Simulation summary

Calculations on an isolated pair of neutral Na and Cd atoms (lowest electronic state found, head-on collision, by centre-of-mass energy) with scalar-relativistic Hartree-Fock (remark: not checked against measurements) yield a distance of closest approach (at 1 eV) of 2.419 Å, a distance of closest approach (at 3 eV) of 2.004 Å, a distance of closest approach (at 10 eV) of 1.584 Å, a distance of closest approach (at 30 eV) of 1.278 Å, a distance of closest approach (at 100 eV) of 0.995 Å and a distance of closest approach (at 300 eV) of 0.737 Å.
Calculations on an isolated pair of neutral N and Na atoms (lowest electronic state found, head-on collision, by centre-of-mass energy) with scalar-relativistic MP2 (remark: not checked against measurements) yield a distance of closest approach (at 1000 eV) of 0.2772 Å and a distance of closest approach (at 3000 eV) of 0.1523 Å.
With scalar-relativistic ωB97M-V, we obtain for the isolated neutral Zr–Tc diatomic system (lowest electronic state found, head-on collision, by centre-of-mass energy) (remark: not checked against measurements) a distance of closest approach (at 1 eV) of 1.630 Å, a distance of closest approach (at 3 eV) of 1.580 Å, a distance of closest approach (at 10 eV) of 1.476 Å, a distance of closest approach (at 30 eV) of 1.324 Å, a distance of closest approach (at 100 eV) of 1.111 Å and a distance of closest approach (at 300 eV) of 0.902 Å.
Calculations on an isolated pair of neutral O and Hf atoms (lowest electronic state found, head-on collision, by centre-of-mass energy) with scalar-relativistic MP2 (remark: not checked against measurements) yield a distance of closest approach (at 300 eV) of 0.670 Å, a distance of closest approach (at 1000 eV) of 0.4727 Å and a distance of closest approach (at 3000 eV) of 0.3218 Å.
With scalar-relativistic Hartree-Fock, we obtain for the isolated neutral N–Hg diatomic system (lowest electronic state found, head-on collision, by centre-of-mass energy) (remark: not checked against measurements) a distance of closest approach (at 1000 eV) of 0.4799 Å and a distance of closest approach (at 3000 eV) of 0.3209 Å.
With scalar-relativistic r2SCAN, we obtain for the isolated neutral P–Ge diatomic system (lowest electronic state found, head-on collision, by centre-of-mass energy) (remark: not checked against measurements) a distance of closest approach (at 1 eV) of 1.609 Å, a distance of closest approach (at 3 eV) of 1.545 Å, a distance of closest approach (at 10 eV) of 1.405 Å, a distance of closest approach (at 30 eV) of 1.202 Å, a distance of closest approach (at 100 eV) of 0.927 Å and a distance of closest approach (at 300 eV) of 0.702 Å.
Calculations on the isolated neutral Ge–Y diatomic system (lowest electronic state found, head-on collision, by centre-of-mass energy) with scalar-relativistic Hartree-Fock (remark: not checked against measurements) yield a distance of closest approach (at 1000 eV) of 0.615 Å and a distance of closest approach (at 3000 eV) of 0.433 Å.
With scalar-relativistic ωB97M-V, we obtain for the isolated neutral Zn–W diatomic system (lowest electronic state found, head-on collision, by centre-of-mass energy) (remark: not checked against measurements) a distance of closest approach (at 300 eV) of 0.872 Å, a distance of closest approach (at 1000 eV) of 0.655 Å and a distance of closest approach (at 3000 eV) of 0.4805 Å.